Simulation summary

When LiCa3NbN4 (P-1) is calculated with r2SCANh, the volume is 15.2 Å³ per atom.